Calculated properties

Formula & Space group & Case & Functional & Result \\
\hline
Ba$_{2}$YPaO$_{6}$ & Fm$\bar{3}$m, no. 225 & - & r2SCAN meta-GGA & calculated density 6.73 g/cm³; decomposition energy (negative if stable) 33 meV/atom; cohesive energy (E$_{coh}$) 6.77 eV/atom \\
Y$_{6}$Cu$_{2}$Ag & Immm, no. 71 & - & r2SCAN meta-GGA & calculated density 5.48 g/cm³; decomposition energy (negative if stable) 28 meV/atom; cohesive energy (E$_{coh}$) 4.08 eV/atom; electronic DOS g(E$_{F}$) 1.00 per eV per atom \\
CaZrSb & I4/mmm, no. 139 & - & r2SCAN meta-GGA & calculated density 5.20 g/cm³; decomposition energy (negative if stable) 69 meV/atom; cohesive energy (E$_{coh}$) 4.31 eV/atom; electronic DOS g(E$_{F}$) 0.77 per eV per atom \\
SrAg$_{2}$O$_{2}$ & I4$_{1}$/amd, no. 141 & no spin & r2SCAN meta-GGA & calculated density 6.68 g/cm³; cohesive energy (E$_{coh}$) 3.92 eV/atom \\
Sc$_{3}$GeN$_{2}$ & P6$_{3}$/mmc, no. 194 & - & r²SCAN+rVV10 & calculated density 4.69 g/cm³; decomposition energy (negative if stable) 47 meV/atom; cohesive energy (E$_{coh}$) 6.15 eV/atom; electronic DOS g(E$_{F}$) 0.18 per eV per atom \\
SrRhPb & C2/m, no. 12 & - & r2SCAN meta-GGA & calculated density 8.17 g/cm³; decomposition energy (negative if stable) -16 meV/atom; cohesive energy (E$_{coh}$) 3.88 eV/atom; electronic DOS g(E$_{F}$) 0.45 per eV per atom \\
VCo$_{4}$Be$_{3}$ & P4/mmm, no. 123 & - & r2SCAN meta-GGA & calculated density 7.04 g/cm³; decomposition energy (negative if stable) -20 meV/atom; cohesive energy (E$_{coh}$) 4.63 eV/atom; electronic DOS g(E$_{F}$) 0.27 per eV per atom \\
Zr$_{2}$Ir & I4/mcm, no. 140 & - & r2SCAN meta-GGA & calculated density 10.19 g/cm³; decomposition energy (negative if stable) 33 meV/atom; cohesive energy (E$_{coh}$) 6.90 eV/atom; electronic DOS g(E$_{F}$) 0.97 per eV per atom \\
layered lithium niobite & - & - & r2SCAN meta-GGA & calculated density 5.75 g/cm³; decomposition energy (negative if stable) -117 meV/atom; cohesive energy (E$_{coh}$) 6.02 eV/atom \\
MgHg2Cd2Te5 & C2 & - & r2SCAN meta-GGA & calculated density 6.11 g/cm³; decomposition energy (negative if stable) 8 meV/atom; cohesive energy (E$_{coh}$) 2.12 eV/atom \\
Na2ZnTe2 & Ibam & - & r2SCAN meta-GGA & calculated density 4.21 g/cm³; decomposition energy (negative if stable) 8 meV/atom; cohesive energy (E$_{coh}$) 2.53 eV/atom \\
LiBa$_{4}$Bi$_{3}$O$_{11}$ & Amm2, no. 38 & - & r2SCAN meta-GGA & calculated density 6.93 g/cm³; decomposition energy (negative if stable) 61 meV/atom; cohesive energy (E$_{coh}$) 4.52 eV/atom \\
SrZnB2O5 & C2 & - & r²SCAN+rVV10 & calculated density 4.06 g/cm³; decomposition energy (negative if stable) 35 meV/atom; cohesive energy (E$_{coh}$) 6.04 eV/atom \\
K$_{2}$ZrTe$_{3}$ & P2$_{1}$/m, no. 11 & - & r2SCAN meta-GGA & calculated density 4.31 g/cm³; decomposition energy (negative if stable) -23 meV/atom; cohesive energy (E$_{coh}$) 3.59 eV/atom \\
NaMnVO$_{4}$ & Pnma, no. 62 & - & r²SCAN+U & calculated density 3.70 g/cm³; decomposition energy (negative if stable) -14 meV/atom \\
BaGe$_{5}$ & Imma, no. 74 & - & r2SCAN meta-GGA & calculated density 5.81 g/cm³; decomposition energy (negative if stable) 126 meV/atom; cohesive energy (E$_{coh}$) 3.76 eV/atom; electronic DOS g(E$_{F}$) 0.23 per eV per atom \\
monoclinic InGaO$_{3}$ & - & - & r2SCAN meta-GGA & calculated density 6.26 g/cm³; decomposition energy (negative if stable) -1 meV/atom; cohesive energy (E$_{coh}$) 4.72 eV/atom \\
Cu$_{3}$AuGa$_{4}$Te$_{8}$ & P1, no. 1 & - & r²SCAN+rVV10 & calculated density 6.36 g/cm³; decomposition energy (negative if stable) 11 meV/atom; cohesive energy (E$_{coh}$) 3.32 eV/atom \\
SmNbO4 & C2/c & - & r2SCAN meta-GGA & calculated density 6.57 g/cm³; decomposition energy (negative if stable) -125 meV/atom \\
IrAl$_{15}$Bi$_{8}$As$_{8}$ & C2, no. 5 & - & r²SCAN+rVV10 & calculated density 5.59 g/cm³; decomposition energy (negative if stable) 212 meV/atom; cohesive energy (E$_{coh}$) 3.58 eV/atom \\
NbON (niobium oxynitride) & I4$_{1}$md, no. 109 & - & r²SCAN+rVV10 & calculated density 5.20 g/cm³; decomposition energy (negative if stable) 117 meV/atom; cohesive energy (E$_{coh}$) 6.74 eV/atom \\
HfTa3C4 & Pm-3m & - & r2SCAN meta-GGA & calculated density 14.02 g/cm³; decomposition energy (negative if stable) 11 meV/atom; cohesive energy (E$_{coh}$) 8.39 eV/atom; electronic DOS g(E$_{F}$) 0.27 per eV per atom \\
Zn$_{3}$Bi$_{4}$Sb$_{2}$ & P$\bar{1}$, no. 2 & - & r²SCAN+rVV10 & calculated density 8.55 g/cm³; decomposition energy (negative if stable) 143 meV/atom; cohesive energy (E$_{coh}$) 2.20 eV/atom; electronic DOS g(E$_{F}$) 0.28 per eV per atom \\
La3Si & P42/n & - & DFT (PBEsol) & calculated density 6.34 g/cm³; decomposition energy (negative if stable) 9 meV/atom; electronic DOS g(E$_{F}$) 1.10 per eV per atom \\